Computed values

α-SrBr₂
functional: DFT-HSE06
calculated energy gap: 5.6 eV

NpSCl (Pmmn)
functional: r2SCAN+rVV10
volume per atom: 26 Å³/atom

alpha-AlNaO₂ (R3̄m)
functional: DFT-r2SCAN
electron eff. mass (ab plane): 0.43 mₑ
me*[001]: 0.41 mₑ

Tl3La2NdSe6 (C2/m)
functional: r2SCAN+rVV10
EFG tensor eigenvalue Vzz for La: 3.30 ×10²¹ V/m²
(Vxx − Vyy)/Vzz at the La site: 0.06
magnitude of e²qQ/h at the La site: 16.5 MHz
maximum lanthanum nuclear quadrupole resonance (NQR) frequency: 3.53 MHz

RhSeCl (P3m1)
functional: r2SCAN+rVV10
m*_DOS (electrons): 4.2 mₑ
electron effective density of states (Nc) at 300 K: 2.2e+20 cm^-3
energy offset of the second conduction band from the first: 0.18 eV
valence-band hole effective mass: 1.6 mₑ
m*_DOS,h: 6.4 mₑ
valence band effective density of states Nv at 300 K: 4e+20 cm^-3

CoCuRbCl₄ (P2₁/m)
functional: r2SCAN+U+rVV10
formation enthalpy: -1.2 eV per atom

Pd₂IrRu (R3m)
functional: DFT-r2SCAN
per-atom electron population of the occupied Ru(4d) states: 7.1
EF-referenced center of mass of the occupied Ru 4d partial DOS: -3.31 eV
per-atom electron population of the occupied Ir(5d) states: 7.8
EF-referenced center of mass of the occupied Ir 5d partial DOS: -3.97 eV
per-atom electron population of the occupied Pd(4d) states: 9.3
EF-referenced center of mass of the occupied Pd 4d partial DOS: -2.90 eV

Au₂CuTi (Pmmn)
functional: DFT-r2SCAN
unscreened plasma frequency: 4.07 eV
RMS Fermi velocity: 4.05 ×10⁵ m/s
ρ0λ product: 13.1 ×10⁻¹⁶ Ω m²
ħω_p,min: 3.41 eV
largest principal plasma frequency: 4.91 eV
resistivity scaling figure of merit ρλ for the best axis: 9.03 ×10⁻¹⁶ Ω m²